A surface Ru atom (bonded to 9 Ru, and to Ti and I of the adsorbate; level with the adsorbate-free surface's top heavy atom; one of 3 alike) beside reacted TiI4 (split into I3Ti (on Ru) and I (on Ru)) on bare Ru(0001) (coverage 0.99 per nm²) was studied in r²SCAN ΔSCF on r²SCAN+rVV10 geometries (remark: its lab check passed, but had no case like this; other products may be lower), where its Ru 3d5/2 binding energy (referenced to the Fermi level, calibrated to one measured line) equals 279.69 eV, its binding energy offset of the ruthenium 3d5/2 photoemission peak from the substrate's own peak equals -0.30 eV, its initial-state contribution to the Ru 3d5/2 core-level shift relative to the substrate peak equals -0.33 eV and its final-state (screening) contribution to the Ru 3d5/2 binding energy shift from the substrate line equals 0.03 eV.